Computed values

* Al48N48:S: VASP (PBEsol, Makov-Payne) depth of the (+/−) level -0.166 eV, photoionization energy 0.576 eV
* S in Al24Ga24N48: VASP (PBEsol, Makov-Payne) depth of the (+/−) level -0.747 eV, effective U 1.58 eV, photoionization energy -0.180 eV